Computed values

At the GGA-PBEsol level, tetragonal MoSc₂O₆ (space group #136) shows a bulk modulus of 192 GPa.